Relaxed structures from a DFT study of Rh(C2H4) adsorbed on Rh(100)

They can include metastable forms and reference structures, such as a clean host or a free molecule. Learned potentials proposed many of the starting structures, and made any amorphous part.

A slab (C2H4Rh81), relaxed in rev-vdW-DF2 with the first 48 atoms held:
87
Lattice="10.7803 0 0 0 10.7803 0 0 0 25" pbc="T T F"
Rh 0 0 6
Rh 2.695 0 6
Rh 5.39 0 6
Rh 8.085 0 6
Rh 0 2.695 6
Rh 2.695 2.695 6
Rh 5.39 2.695 6
Rh 8.085 2.695 6
Rh 0 5.39 6
Rh 2.695 5.39 6
Rh 5.39 5.39 6
Rh 8.085 5.39 6
Rh 0 8.085 6
Rh 2.695 8.085 6
Rh 5.39 8.085 6
Rh 8.085 8.085 6
Rh 1.347 1.347 7.906
Rh 4.043 1.347 7.906
Rh 6.738 1.347 7.906
Rh 9.433 1.347 7.906
Rh 1.347 4.043 7.906
Rh 4.043 4.043 7.906
Rh 6.738 4.043 7.906
Rh 9.433 4.043 7.906
Rh 1.347 6.738 7.906
Rh 4.043 6.738 7.906
Rh 6.738 6.738 7.906
Rh 9.433 6.738 7.906
Rh 1.347 9.433 7.906
Rh 4.043 9.433 7.906
Rh 6.738 9.433 7.906
Rh 9.433 9.433 7.906
Rh 0 0 9.811
Rh 2.695 0 9.811
Rh 5.39 0 9.811
Rh 8.085 0 9.811
Rh 0 2.695 9.811
Rh 2.695 2.695 9.811
Rh 5.39 2.695 9.811
Rh 8.085 2.695 9.811
Rh 0 5.39 9.811
Rh 2.695 5.39 9.811
Rh 5.39 5.39 9.811
Rh 8.085 5.39 9.811
Rh 0 8.085 9.811
Rh 2.695 8.085 9.811
Rh 5.39 8.085 9.811
Rh 8.085 8.085 9.811
Rh 1.349 1.347 11.729
Rh 6.736 1.348 11.728
Rh 9.433 1.348 11.737
Rh 4.043 1.351 11.729
Rh 1.349 4.044 11.729
Rh 4.043 4.043 11.728
Rh 6.736 4.044 11.729
Rh 9.433 4.039 11.732
Rh 1.342 6.743 11.736
Rh 4.043 6.736 11.728
Rh 6.744 6.743 11.737
Rh 9.433 6.736 11.736
Rh 1.352 9.43 11.736
Rh 4.043 9.435 11.732
Rh 6.733 9.43 11.736
Rh 9.433 9.438 11.748
Rh 0.03 0.016 13.603
Rh 2.695 0.006 13.552
Rh 5.391 0.006 13.552
Rh 8.055 0.015 13.603
Rh 0.006 2.698 13.554
Rh 2.696 2.699 13.556
Rh 5.389 2.699 13.556
Rh 8.079 2.698 13.553
Rh 0.005 5.384 13.553
Rh 2.697 5.389 13.556
Rh 5.388 5.389 13.557
Rh 8.081 5.384 13.553
Rh 0.029 8.062 13.599
Rh 2.704 8.079 13.554
Rh 5.381 8.079 13.555
Rh 8.057 8.063 13.6
Rh 9.435 9.485 15.271
H 10.391 7.254 16.549
H 8.546 7.233 16.559
C 9.463 7.818 16.674
C 9.451 9.055 17.339
H 8.521 9.451 17.761
H 10.374 9.475 17.751

A slab (C2H4Rh81), relaxed in rev-vdW-DF2 with the first 48 atoms held:
87
Lattice="10.7803 0 0 0 10.7803 0 0 0 25" pbc="T T F"
Rh 0 0 6
Rh 2.695 0 6
Rh 5.39 0 6
Rh 8.085 0 6
Rh 0 2.695 6
Rh 2.695 2.695 6
Rh 5.39 2.695 6
Rh 8.085 2.695 6
Rh 0 5.39 6
Rh 2.695 5.39 6
Rh 5.39 5.39 6
Rh 8.085 5.39 6
Rh 0 8.085 6
Rh 2.695 8.085 6
Rh 5.39 8.085 6
Rh 8.085 8.085 6
Rh 1.347 1.347 7.906
Rh 4.043 1.347 7.906
Rh 6.738 1.347 7.906
Rh 9.433 1.347 7.906
Rh 1.347 4.043 7.906
Rh 4.043 4.043 7.906
Rh 6.738 4.043 7.906
Rh 9.433 4.043 7.906
Rh 1.347 6.738 7.906
Rh 4.043 6.738 7.906
Rh 6.738 6.738 7.906
Rh 9.433 6.738 7.906
Rh 1.347 9.433 7.906
Rh 4.043 9.433 7.906
Rh 6.738 9.433 7.906
Rh 9.433 9.433 7.906
Rh 0 0 9.811
Rh 2.695 0 9.811
Rh 5.39 0 9.811
Rh 8.085 0 9.811
Rh 0 2.695 9.811
Rh 2.695 2.695 9.811
Rh 5.39 2.695 9.811
Rh 8.085 2.695 9.811
Rh 0 5.39 9.811
Rh 2.695 5.39 9.811
Rh 5.39 5.39 9.811
Rh 8.085 5.39 9.811
Rh 0 8.085 9.811
Rh 2.695 8.085 9.811
Rh 5.39 8.085 9.811
Rh 8.085 8.085 9.811
Rh 1.347 1.348 11.729
Rh 4.044 1.349 11.729
Rh 6.743 1.342 11.736
Rh 9.43 1.352 11.736
Rh 1.351 4.042 11.729
Rh 4.043 4.043 11.728
Rh 6.736 4.043 11.728
Rh 9.435 4.043 11.732
Rh 1.348 6.736 11.728
Rh 4.044 6.736 11.729
Rh 6.743 6.744 11.737
Rh 9.43 6.733 11.736
Rh 1.349 9.433 11.737
Rh 4.039 9.433 11.732
Rh 6.736 9.433 11.736
Rh 9.438 9.433 11.749
Rh 0.016 0.03 13.604
Rh 2.698 0.006 13.553
Rh 5.384 0.005 13.553
Rh 8.062 0.029 13.599
Rh 0.006 2.695 13.552
Rh 2.699 2.696 13.556
Rh 5.388 2.697 13.556
Rh 8.079 2.704 13.555
Rh 0.006 5.39 13.552
Rh 2.699 5.389 13.556
Rh 5.388 5.388 13.556
Rh 8.079 5.382 13.555
Rh 0.016 8.054 13.602
Rh 2.698 8.079 13.553
Rh 5.384 8.081 13.553
Rh 8.063 8.058 13.6
Rh 9.488 9.434 15.271
H 7.231 8.546 16.55
H 7.266 10.391 16.56
C 7.822 9.457 16.674
C 9.059 9.431 17.339
H 9.451 8.495 17.75
H 9.485 10.347 17.76

A slab (C2H4Rh81), relaxed in rev-vdW-DF2 with the first 48 atoms held:
87
Lattice="10.7803 0 0 0 10.7803 0 0 0 25" pbc="T T F"
Rh 0 0 6
Rh 2.695 0 6
Rh 5.39 0 6
Rh 8.085 0 6
Rh 0 2.695 6
Rh 2.695 2.695 6
Rh 5.39 2.695 6
Rh 8.085 2.695 6
Rh 0 5.39 6
Rh 2.695 5.39 6
Rh 5.39 5.39 6
Rh 8.085 5.39 6
Rh 0 8.085 6
Rh 2.695 8.085 6
Rh 5.39 8.085 6
Rh 8.085 8.085 6
Rh 1.347 1.347 7.906
Rh 4.043 1.347 7.906
Rh 6.738 1.347 7.906
Rh 9.433 1.347 7.906
Rh 1.347 4.043 7.906
Rh 4.043 4.043 7.906
Rh 6.738 4.043 7.906
Rh 9.433 4.043 7.906
Rh 1.347 6.738 7.906
Rh 4.043 6.738 7.906
Rh 6.738 6.738 7.906
Rh 9.433 6.738 7.906
Rh 1.347 9.433 7.906
Rh 4.043 9.433 7.906
Rh 6.738 9.433 7.906
Rh 9.433 9.433 7.906
Rh 0 0 9.811
Rh 2.695 0 9.811
Rh 5.39 0 9.811
Rh 8.085 0 9.811
Rh 0 2.695 9.811
Rh 2.695 2.695 9.811
Rh 5.39 2.695 9.811
Rh 8.085 2.695 9.811
Rh 0 5.39 9.811
Rh 2.695 5.39 9.811
Rh 5.39 5.39 9.811
Rh 8.085 5.39 9.811
Rh 0 8.085 9.811
Rh 2.695 8.085 9.811
Rh 5.39 8.085 9.811
Rh 8.085 8.085 9.811
Rh 1.346 1.348 11.736
Rh 4.048 1.348 11.748
Rh 6.739 1.347 11.737
Rh 9.429 1.347 11.732
Rh 1.353 4.037 11.736
Rh 4.04 4.047 11.736
Rh 6.737 4.043 11.729
Rh 9.434 4.044 11.729
Rh 1.346 6.738 11.728
Rh 4.045 6.738 11.732
Rh 6.741 6.737 11.729
Rh 9.433 6.738 11.728
Rh 1.353 9.439 11.737
Rh 4.04 9.428 11.736
Rh 6.738 9.431 11.728
Rh 9.434 9.431 11.729
Rh 2.672 2.724 13.599
Rh 5.407 2.725 13.604
Rh 8.089 2.701 13.554
Rh 10.774 2.7 13.553
Rh 2.688 5.399 13.555
Rh 5.396 5.39 13.553
Rh 8.089 5.391 13.556
Rh 10.779 5.392 13.556
Rh 2.688 8.077 13.555
Rh 5.397 8.085 13.552
Rh 8.089 8.084 13.556
Rh 10.779 8.084 13.556
Rh 5.406 10.749 13.602
Rh 2.673 10.753 13.599
Rh 8.088 10.774 13.553
Rh 10.775 10.776 13.553
Rh 4.097 1.35 15.271
H 1.826 0.497 16.549
H 1.886 2.34 16.556
C 2.429 1.399 16.672
C 3.665 1.357 17.338
H 4.043 0.416 17.751
H 4.104 2.267 17.759

A slab (C2H4Rh81), relaxed in rev-vdW-DF2 with the first 48 atoms held:
87
Lattice="10.7803 0 0 0 10.7803 0 0 0 25" pbc="T T F"
Rh 0 0 6
Rh 2.695 0 6
Rh 5.39 0 6
Rh 8.085 0 6
Rh 0 2.695 6
Rh 2.695 2.695 6
Rh 5.39 2.695 6
Rh 8.085 2.695 6
Rh 0 5.39 6
Rh 2.695 5.39 6
Rh 5.39 5.39 6
Rh 8.085 5.39 6
Rh 0 8.085 6
Rh 2.695 8.085 6
Rh 5.39 8.085 6
Rh 8.085 8.085 6
Rh 1.347 1.347 7.906
Rh 4.043 1.347 7.906
Rh 6.738 1.347 7.906
Rh 9.433 1.347 7.906
Rh 1.347 4.043 7.906
Rh 4.043 4.043 7.906
Rh 6.738 4.043 7.906
Rh 9.433 4.043 7.906
Rh 1.347 6.738 7.906
Rh 4.043 6.738 7.906
Rh 6.738 6.738 7.906
Rh 9.433 6.738 7.906
Rh 1.347 9.433 7.906
Rh 4.043 9.433 7.906
Rh 6.738 9.433 7.906
Rh 9.433 9.433 7.906
Rh 0 0 9.811
Rh 2.695 0 9.811
Rh 5.39 0 9.811
Rh 8.085 0 9.811
Rh 0 2.695 9.811
Rh 2.695 2.695 9.811
Rh 5.39 2.695 9.811
Rh 8.085 2.695 9.811
Rh 0 5.39 9.811
Rh 2.695 5.39 9.811
Rh 5.39 5.39 9.811
Rh 8.085 5.39 9.811
Rh 0 8.085 9.811
Rh 2.695 8.085 9.811
Rh 5.39 8.085 9.811
Rh 8.085 8.085 9.811
Rh 1.345 1.345 11.743
Rh 6.738 1.345 11.734
Rh 4.037 1.355 11.744
Rh 9.432 1.352 11.744
Rh 1.353 4.039 11.744
Rh 4.041 4.043 11.743
Rh 6.731 4.037 11.737
Rh 9.43 4.041 11.739
Rh 1.346 6.742 11.721
Rh 4.045 6.74 11.728
Rh 6.737 6.737 11.725
Rh 9.431 6.736 11.723
Rh 1.352 9.438 11.73
Rh 4.049 9.434 11.728
Rh 6.742 9.427 11.72
Rh 9.434 9.435 11.726
Rh 2.693 5.424 13.542
Rh 10.769 5.41 13.548
Rh 2.691 8.091 13.548
Rh 10.775 10.763 13.55
Rh 0.005 2.7 13.614
Rh 5.4 2.707 13.597
Rh 8.069 2.698 13.559
Rh 5.398 5.396 13.553
Rh 8.081 5.394 13.554
Rh 5.399 8.088 13.551
Rh 8.09 8.082 13.554
Rh 10.778 8.083 13.552
Rh 2.687 10.749 13.589
Rh 5.415 10.762 13.61
Rh 8.079 10.768 13.551
Rh 2.629 2.771 13.703
Rh 4.029 1.315 15.241
C 0.562 2.73 15.661
C 2.019 2.928 15.717
H 0.2 1.761 16.031
H 10.744 3.575 16.033
H 2.351 3.926 16.038
H 2.536 2.143 16.353

A slab (C2H4Rh81), relaxed in rev-vdW-DF2 with the first 48 atoms held:
87
Lattice="10.7803 0 0 0 10.7803 0 0 0 25" pbc="T T F"
Rh 0 0 6
Rh 2.695 0 6
Rh 5.39 0 6
Rh 8.085 0 6
Rh 0 2.695 6
Rh 2.695 2.695 6
Rh 5.39 2.695 6
Rh 8.085 2.695 6
Rh 0 5.39 6
Rh 2.695 5.39 6
Rh 5.39 5.39 6
Rh 8.085 5.39 6
Rh 0 8.085 6
Rh 2.695 8.085 6
Rh 5.39 8.085 6
Rh 8.085 8.085 6
Rh 1.347 1.347 7.906
Rh 4.043 1.347 7.906
Rh 6.738 1.347 7.906
Rh 9.433 1.347 7.906
Rh 1.347 4.043 7.906
Rh 4.043 4.043 7.906
Rh 6.738 4.043 7.906
Rh 9.433 4.043 7.906
Rh 1.347 6.738 7.906
Rh 4.043 6.738 7.906
Rh 6.738 6.738 7.906
Rh 9.433 6.738 7.906
Rh 1.347 9.433 7.906
Rh 4.043 9.433 7.906
Rh 6.738 9.433 7.906
Rh 9.433 9.433 7.906
Rh 0 0 9.811
Rh 2.695 0 9.811
Rh 5.39 0 9.811
Rh 8.085 0 9.811
Rh 0 2.695 9.811
Rh 2.695 2.695 9.811
Rh 5.39 2.695 9.811
Rh 8.085 2.695 9.811
Rh 0 5.39 9.811
Rh 2.695 5.39 9.811
Rh 5.39 5.39 9.811
Rh 8.085 5.39 9.811
Rh 0 8.085 9.811
Rh 2.695 8.085 9.811
Rh 5.39 8.085 9.811
Rh 8.085 8.085 9.811
Rh 4.047 1.345 11.736
Rh 9.428 1.344 11.736
Rh 1.348 1.352 11.749
Rh 6.738 1.35 11.732
Rh 1.348 4.043 11.737
Rh 4.044 4.043 11.729
Rh 6.738 4.045 11.729
Rh 9.432 4.042 11.729
Rh 1.347 6.734 11.732
Rh 4.044 6.739 11.729
Rh 6.738 6.738 11.728
Rh 9.431 6.739 11.729
Rh 1.347 9.431 11.736
Rh 4.037 9.438 11.737
Rh 6.738 9.431 11.728
Rh 9.438 9.438 11.736
Rh 2.725 2.711 13.603
Rh 5.39 2.701 13.552
Rh 8.085 2.701 13.552
Rh 10.75 2.711 13.603
Rh 2.701 5.393 13.553
Rh 5.391 5.394 13.556
Rh 8.084 5.394 13.556
Rh 10.774 5.394 13.554
Rh 2.7 8.079 13.553
Rh 5.392 8.084 13.556
Rh 8.083 8.084 13.556
Rh 10.775 8.079 13.553
Rh 2.723 10.758 13.6
Rh 5.399 10.774 13.555
Rh 8.077 10.773 13.555
Rh 10.751 10.757 13.599
Rh 1.345 1.402 15.271
H 0.399 9.948 16.548
H 2.243 9.933 16.556
C 1.325 10.514 16.672
C 1.33 0.971 17.338
H 0.405 1.386 17.749
H 2.257 1.373 17.76
